{"formula": "InGaZnO4 in non-crystalline form", "case": "one N2 molecule, at one cell's bottleneck, in a ring of 4 In, 2 Zn and 6 O atoms, centred 1.84 Å from the nearest atom of the undisturbed glass, closest contact N to Zn 2.06 Å, at the transition state", "xc": "r2SCAN+rVV10", "remark": "a learned potential made the glass; bonds of the glass change; a lower path may be missing", "highest harmonic frequency of the guest (host atoms fixed) [1/cm]": 2390, "2nd highest guest harmonic frequency in the frozen-host approximation [1/cm]": 380, "3rd highest harmonic vibrational wavenumber of the guest in the rigid glass [1/cm]": 350, "rigid-host harmonic frequency ω of guest mode 4 (in descending order of frequency) [1/cm]": 270, "rigid-host harmonic frequency ω of guest mode 5 (in descending order of frequency) [1/cm]": 200}